Calculated properties

Within DFT-r2SCAN, CaGaSi [P63/mmc, No. 194] is found to have a CIELAB lightness L* of 70, an a* of -9, a CIELAB b* of -5 and a CIELAB chroma of 11.